Within r2SCAN+rVV10 with HSE06 band edges, InGaAs2(001) [zincblende (100)] covered by CdSnAs2(100), fit 4 (remark: not checked against measurements) is found to have a valence band offset Ev(CdSnAs2) − Ev(InGaAs2) of 0.00 eV and a conduction band offset Ec(CdSnAs2) − Ec(InGaAs2) of -0.37 eV.